Calculated properties

β-silicon nitride, pair made of a Mg dopant on a Si site and a N vacancy defect, charge 0, spin 1/2, on the N site with 3 Si at a mean 1.73 Å, about Cs symmetry, nucleus: Mg with 3 N at 1.93 to 1.94 Å, part of the defect, 3.2 Å from the atom with the most spin / HSE06 (remark: this charge is never the stable one) / ²⁵Mg nuclear quadrupole coupling constant: 23.0 MHz / asymmetry of the EFG tensor: 0.22 / Voronoi atomic spin population ρ: 0.120 electrons / local s-channel spin population (PAW-sphere projection): 0.004 electrons / local p-channel spin population (PAW-sphere projection): 0.008 electrons / d-orbital spin population in the atom's PAW sphere: 0.002 electrons
bare TiN(100), MoO2Cl2 adsorbed on a full inhibitor layer of 1-hexyne (bound by BuCCH → C6H9* + ½ H2; 5.6 per nm²), less one molecule per cell,, 1.78 nm² cell / r2SCAN+rVV10 (remark: not checked against measurements; it binds more strongly between the inhibitors) / E<sub>ads</sub> of the molecule (negative = bound): -0.69 eV
gas-phase reaction SnMe3(NC4H8) → SnMe3 + NC4H8, NC4H8: pyrrolidino / r2SCAN-D4//PBE0-D3(BJ) (remark: not checked against measurements) / reaction enthalpy for bond cleavage at 298 K: 230.5 kJ/mol
tetragonal P42/nmc Hf<sub>0.5</sub>Zr<sub>0.5</sub>O<sub>2</sub> with Ti substituting 6.25% of the cations, epitaxially strained to the (001) plane of the polar phase at -1% biaxial strain, in its own lowest-energy orientation, single Hf<sub>15</sub>Zr<sub>15</sub>Ti<sub>2</sub>O<sub>64</sub> SQS / r²SCAN (remark: not checked against measurements; the tetragonal cell is distorted, and is tetragonal only on average) / average ion-clamped dielectric constant ε<sub>∞</sub>: 4.95
(001)-oriented silicon substrate with a clean 2×1 germanium cap three atomic layers thick, reaction Si2H6(g) → Si2H5* + H* (dissociative adsorption) at the two atoms of one dimer (bare Ge and bare Ge), 2.36 nm² simulation cell / transition-state theory on r2SCAN+rVV10 (remark: this method missed its lab check on barriers) / log10 of the rate constant in s⁻¹ from the adsorbed state at 800 °C: 9.6 / log10 of the rate constant in s⁻¹ from the adsorbed state at 1000 °C: 10.0
amorphous InGaZnO4, Zn atom (bonded to 4 O; 3.42 Å from the defect) at an O vacancy holding one H (charge +1; as H on metal; the missing O was bonded to 2 In and 1 Zn; nearest metals In at 2.1 Å, In at 2.1 Å, Zn at 2.3 Å, Ga at 2.9 Å and Zn at 3.1 Å) / LAK on r2SCAN geometries (remark: such values missed their lab check; a learned potential made the glass; the structure isn't a minimum in HSE06) / zinc-67 quadrupolar coupling C_Q: 17.5 MHz
cubic indium oxide, In vacancy, In(S<sub>6</sub>) site, q = -3, without phonon-carrier scattering, n<sub>def</sub> = 1e20 cm⁻³ / HSE06 (partly with r2SCAN force constants) + T-matrix and Boltzmann transport (remark: the same calculation in r2SCAN missed its lab check on dopants that give free carriers; the defect's scattering is probably a little low; a lower structure may have been missed; this charge state may not be the stable one) / mean defect-induced phonon scattering rate at 0.5 THz: 0.23 ns⁻¹ / mean defect-induced phonon scattering rate at 1 THz: 3.7 ns⁻¹ / mean defect-induced phonon scattering rate at 1.5 THz: 20 ns⁻¹ / mean defect-induced phonon scattering rate at 2 THz: 55 ns⁻¹ / mean defect-induced phonon scattering rate at 3 THz: 94 ns⁻¹ / mean defect-induced phonon scattering rate at 4 THz: 110 ns⁻¹
gaseous V(NMe2)2, name: bis(dimethylamido)vanadium / ωB97M-V//ωB97X-D3(BJ) (remark: a ground state's spin is unsure) / V 3d character of the excess-electron orbital in the relaxed anion: 66 % / V 4s character of the excess-electron orbital in the relaxed anion: 27 % / weight of the relaxed anion's excess-electron orbital outside the span of the occupied free-atom shells: 4 % / RMS radius of the excess-electron orbital in the relaxed anion: 1.7 Å
clean Si(100)-p(2×2) surface with asymmetric dimers, Cl atom (in Cl2Sn; bonded to Sn, and to Si of the surface; one of 2 alike) of reacted SnCl4 (split into Cl2Sn (on Si) and 2 × Cl (on Si)), θ = 0.85 nm⁻² / r2SCAN+rVV10 (remark: other products may be lower) / r(Cl-Sn): 2.74 Å / distance from adsorbate Cl to the bonded surface Si atom: 2.29 Å / perpendicular height above the outermost heavy atom of the adsorbate-free substrate: 1.4 Å
polar orthorhombic (Pca21) ZrO2 with Ca on 3.12% of the cation sites and compensating vacancies on 1.56% of the O sites, (111) film at +1% biaxial strain, one quasi-random Zr31CaO63 cell, uniform polarization reversal with the polar and spacer layers swapping roles / r2SCAN+rVV10 / mean anion shift relative to the cation sublattice: 0.521 Å / path-averaged Z* per anion: -1.97 e
Hf(NEtMe)4 adsorbed on W(110), with half a layer of O in threefold hollows (2×1), undissociated, 0.59 molecules/nm² / rev-vdW-DF2 (remark: not checked against measurements; partly dissociated, with a bond stretched by over 18%; at best metastable, as a reacted form is lower in r2SCAN+rVV10) / adsorption energy, negative when adsorption is favourable: -2.05 eV
MgCl2(10-14), ligand transfer Cl* + HCOOH → HCOO* + HCl, which hands HCOO to a top Mg atom (originally bonded to 5 Cl), 1.56 nm² cell / transition-state theory on HSE06-D3(BJ)//r2SCAN+rVV10 (remark: r2SCAN+rVV10 missed its lab check on barriers; a lower path may exist; the products lie above the transition state) / log10 r (r in s⁻¹ per free site) from the gas phase at 1 Torr, 150 °C: 3.6 / log10 r (r in s⁻¹ per free site) from the gas phase at 1 Torr, 250 °C: 3.1 / log10 r (r in s⁻¹ per free site) from the gas phase at 1 Torr, 350 °C: 2.8 / log10 of the rate constant (s⁻¹) from the adsorbed state at 150 °C: 3.9 / log10 of the rate constant (s⁻¹) from the adsorbed state at 250 °C: 5.6 / log10 of the rate constant (s⁻¹) from the adsorbed state at 350 °C: 6.7
Hg<sub>3</sub>Y [P6<sub>3</sub>/mmc], r²SCAN geometry / LAK / ballistic-limit conductance per cross-sectional area, current crossing the (0001) plane: 0.527 ×10¹⁵ S/m² / ballistic-limit conductance per cross-sectional area, current crossing the (10-10) plane: 0.532 ×10¹⁵ S/m² / ballistic-limit conductance per cross-sectional area, current crossing the (11-20) plane: 0.549 ×10¹⁵ S/m² / ballistic-limit conductance per cross-sectional area, current crossing the (10-11) plane: 0.540 ×10¹⁵ S/m²
gaseous SnMe2(NH2)2, name: diamidodimethyltin / B2GP-PLYP-D3(BJ)//ωB97X-D3(BJ) (remark: not checked against measurements; the ion is at best metastable) / electron affinity (adiabatic): -0.37 eV / VDE (anion): 0.79 eV
HfSiO<sub>4</sub> in the amorphous state, reaction Hf-O + NH3 → Hf-NH2 + H-O of one molecule with one Hf-O bond, at the bond with the lowest-energy activated complex found / r2SCAN+rVV10 (remark: barely checked against measurements; a learned potential made the glass; probably about 0.2 eV too low, to judge by coupled cluster on molecules; the search is unsure in glasses with a metal; the attacked bond doesn't fully break; includes the molecule's move from another atom, where it may react more easily) / activation barrier ΔE‡ referenced to the molecule's most stable precursor state at the bond: 0.43 eV
Ne + La system (two neutral atoms in free space), unrestricted formalism, lowest electronic state obtained / scalar-relativistic r2SCAN / expectation value of S² at a separation of 0.2 Å: 0.75 / expectation value of S² at a separation of 0.25 Å: 0.75 / expectation value of S² at a separation of 0.3 Å: 0.75 / expectation value of S² at a separation of 0.35 Å: 0.75 / expectation value of S² at a separation of 0.4 Å: 0.75 / expectation value of S² at a separation of 0.45 Å: 3.76
the reaction 2 Rh(CH2CHCH2)(CO)2(g) + 5 Al(CH3)3(g) → Rh2Al5(s) + 21/2 C2H2(g) + 4 CO(g) + 17 H2(g) / rev-vdW-DF2 (remark: this method missed its lab check, putting depositions too far uphill) / electronic energy of reaction: 27.79 eV / Gibbs free energy of reaction at 200 °C and 1 bar partial pressure of each gas: 10.29 eV / Gibbs free energy of reaction at 300 °C and 1 bar partial pressure of each gas: 7.40 eV / Gibbs free energy of reaction at 400 °C and 1 bar partial pressure of each gas: 4.47 eV
w-aluminum nitride, O interstitial, q = -2, defect density 1×10²⁰ cm⁻³, RTA at 300 K, without phonon-carrier scattering / HSE06 (partly with r2SCAN force constants) + T-matrix and Boltzmann transport (remark: the same calculation in r2SCAN missed its lab check on dopants that give free carriers; the defect's scattering is probably a little low) / frequency below which phonons carry 50% of the heat: 3.0 THz / phonon mean free path Λ corresponding to a normalized cumulative thermal conductivity of 50%: 360 nm
adsorbate-free Ru(0001), adsorbed product of the step Ti(NMe2)3* → Ti(NMe2)2* + NMe2* (earlier: Ti(NMe2)4 dissociates at its bond to NMe2), θ = 0.99 nm⁻² / r2SCAN on r2SCAN+rVV10 geometries (remark: the product may have lower forms) / WF after adsorption: 3.20 eV
substitutional silicon at the Hf site in the 180° polarization domain wall lying on (100) in Pca2_1 HfO<sub>2</sub>, tetragonal mode preserved across the wall, polar layers in registry, charge state 0, defect at (0.5, 0, 0.5) in the nonpolar parent cell, one defect per 51 Å² of wall / r2SCAN on r2SCAN+rVV10 geometries (remark: not checked against measurements) / abs(ΔE) between the two domains: 0.000 eV
a free-standing (11-20) film of 10 cation layers cut from wurtzite (P63mc) ZnO, in-plane lattice relaxed, with areas as cut, bare / r2SCAN+rVV10 (remark: not checked against measurements) / average metal–oxygen bond distance for surface O bonded to 3 cations: 1.89 Å / mean net Bader charge of surface O coordinated to 3 metal atoms: -1.21 e
Cu [Fm-3m], cleavage on the (210) plane, cut between atomic planes 0.80 Å apart / r²SCAN / cohesive stress at a rigid separation of 0.15 Å: 12.3 GPa / cohesive stress at a rigid separation of 0.3 Å: 18.9 GPa / cohesive stress at a rigid separation of 0.45 Å: 21.9 GPa / cohesive stress at a rigid separation of 0.6 Å: 22.9 GPa / cohesive stress at a rigid separation of 0.8 Å: 22.1 GPa / cohesive stress at a rigid separation of 1.05 Å: 19.4 GPa
MAX-phase GaMo<sub>2</sub>C, r²SCAN geometry / r2SCAN + Boltzmann transport with a constant relaxation time (remark: this method missed its lab check on Hall coefficients for a constant mean free path; the mean Hall coefficient's sign depends on the scattering that is assumed; so anisotropic that a polycrystal's value can lie far from the mean) / ordinary Hall coefficient R<sub>0</sub> at 295 K in a weak field parallel to a (negative for electron-like carriers): -0.510 ×10⁻¹⁰ m³/C / low-field ordinary Hall coefficient R<sub>H</sub> at 295 K for B ∥ c: 0.605 ×10⁻¹⁰ m³/C / orientation-averaged normal Hall coefficient at 295 K (low field, negative for n-type conduction): -0.139 ×10⁻¹⁰ m³/C
C + Se system (two neutral atoms in free space), lowest electronic state found, positive when Se carries the partial positive charge / scalar-relativistic r2SCAN / dipole moment μ at an interatomic distance of 0.4 Å: 0.10 D / dipole moment μ at an interatomic distance of 0.45 Å: 0.92 D / dipole moment μ at an interatomic distance of 0.5 Å: -4.84 D / dipole moment μ at an interatomic distance of 0.6 Å: -3.92 D / dipole moment μ at an interatomic distance of 0.7 Å: -1.24 D / dipole moment μ at an interatomic distance of 0.8 Å: 1.63 D
loss of one H atom from adsorbed MoO(OH) to the Mo(110) surface, leaving MoO<sub>2</sub>* and H* / rev-vdW-DF2 / O-H bond length in the transition state (breaking bond): 1.30 Å / rigid-slab imaginary frequency at the first-order saddle point, given as a positive number: 1475 1/cm / net Bader charge on the adsorbate in the activated complex: -1.34 e / ZPE difference between transition state and initial state: -0.18 eV
the reaction cyclo[CH(SiH3)CHCHCHCH]* → (Cp)* + SiH3* on Si-terminated tetragonal MoSi2(112) / harmonic transition-state theory on RPBE//rev-vdW-DF2 (remark: a much lower path may exist) / log10 of the forward rate coefficient in s⁻¹ at 200 °C: -0.6 / log10 of the forward rate coefficient in s⁻¹ at 300 °C: 1.9 / log10 of the forward rate coefficient in s⁻¹ at 400 °C: 3.7 / common logarithm of the reaction probability per molecule striking the surface from the gas at 300 °C: -11.7
gas-phase ligand exchange SiCl4 + Al(N(CH3)2)3 → SiCl3N(CH3)2 + Al(N(CH3)2)2Cl / PBE0-D3(BJ)//ωB97X-D3(BJ) (remark: not checked against measurements) / enthalpy of activation at 298 K (singlet pathway, from separated reactants): 7.1 kJ/mol
2H-MoS<sub>2</sub> (P63/mmc) substitutionally doped with vanadium to 3.7×10²⁰ cm⁻³ (2% of the molybdenum sites), bulk layered compound, periodic impurities in the neutral charge state, lattice vectors from r2SCAN+rVV10 before doping, SOC off / LAK on r2SCAN+rVV10 geometries (remark: the same calculation in HSE06 missed its lab check) / calculated energy gap change due to doping, between the band edges of host character: -0.032 eV
SiO<sub>2</sub>(101) (α-cristobalite, 4.9 NH<sub>2</sub>/nm²), band of the wag of NH2 bonded to Hf and Si (the higher in wavenumber of 2 such; one mode per cell) at the reacting site after the step N-H* + HfCl4 → N-HfCl3* + HCl, slab model with a cell area of 1.6 nm² / r2SCAN+rVV10 (remark: not checked against measurements; one of several forms of this termination; the product may have lower forms) / I<sub>IR</sub> per cell (E ⊥ surface): 43 km/mol
reaction Si<sub>2</sub>H<sub>6</sub>* + Br* → SiH<sub>3</sub>SiH<sub>2</sub>* + HBr* on Si-terminated NbSi<sub>2</sub>(10-12) / harmonic transition-state theory on optB88-vdW//rev-vdW-DF2 (remark: the same calculation in rev-vdW-DF2 missed its lab check on barriers) / log10 of the forward rate coefficient in s⁻¹ per surface site at 200 °C, for unit coverages of the reactants: -1.7 / log10 of the forward rate coefficient in s⁻¹ per surface site at 300 °C, for unit coverages of the reactants: 1.0 / log10 of the forward rate coefficient in s⁻¹ per surface site at 400 °C, for unit coverages of the reactants: 3.0 / log10 of the reverse rate coefficient in s⁻¹ per surface site at 300 °C, for unit coverages of the reacting species: 9.0
gas-phase reaction SiH3N(C(CH3)(NCH3))(CH3) → HMe-amd + SiH2, HMe-amd: N,N'-dimethylacetamidine / transition-state theory on ωB97M(2)//PBE0-D3(BJ) with Lindemann falloff (remark: the same calculation in ωB97M-V missed its lab check on main-group rates; the saddle lies below the separated products) / log₁₀ k<sub>ub</sub> (s⁻¹), upper bound at T = 300 °C and p(N<sub>2</sub>) = 100 Pa: -6.8
Pb2ZrTiO6 [R3m], interstitial Mo / DD-RSH-CAM (remark: this charge state isn't settled) / shortest Mo–O separation, defect charge +6: 1.82 Å / shortest Mo–O separation, defect charge +4: 1.94 Å / shortest Mo–O separation, defect charge +3: 2.04 Å / shortest Mo–O separation, defect charge +2: 2.07 Å / shortest Mo–O separation, defect charge +1: 2.11 Å / shortest Mo–O separation, defect charge 0: 2.13 Å